Calculated properties

Crystal	Symmetry	System	Functional	Remark	Surface energy γ [J m⁻²]
Bi4AuPd2	R-3m	(10-11) face, 11.8 Å film	HISS	doubtful: it includes the strain energy of another functional's geometry	0.5
BiMgBaH	P4/nmm	(100) face, 4.7 Å film	LDA	doubtful: it includes the strain energy of another functional's geometry	0.6